Formula  Space group  Functional  Calculated band gap [eV]
CdZnGe2As4  I-4  HSE06  0.76